{"formula": "amorphous InGaZnO4 of low density (5.24 g/cm³)", "case": "12 O atoms (those within 4 Å of the defect) at an O vacancy holding one H (charge -1; as H on metal; the missing O was bonded to 1 In and 2 Zn; nearest metals Zn at 1.9 Å, In at 2.4 Å, Zn at 2.8 Å, Ga at 3.2 Å and Ga at 3.4 Å)", "xc": "DFT-r2SCAN", "remark": "not checked against measurements; a learned potential made the glass; metals trap two of the electrons, and in HSE06 such forms are almost never as stable as charge +1; without the cell's charged background, about 0.2 eV higher per unit of positive charge", "mean initial-state O 1s core-level shift (CLS) in binding energy vs. the same atoms without the defect [eV]": 0.10}
{"formula": "hexagonal SiC (4H, P6₃mc) with 1.3×10²¹ As atoms/cm³ occupying 2.78% of the C positions", "case": "neutral dopants periodically arranged on hexagonal sites (4 Si neighbors, symmetry 3m), undoped lattice constants from r2SCAN, SOC omitted", "xc": "HSE06 on r2SCAN geometries", "remark": "not checked against measurements; another form is close in energy, and other methods may prefer it", "doping-induced shift of the lowest sublevel of the split valence band edge [eV]": -0.437, "spectral weight of the lowest VBM-derived level [%]": 14, "shift caused by doping in the second lowest of the levels split from the top of the valence band [eV]": 0.114, "weight of the second-lowest split VBM level in the spectral function [%]": 82}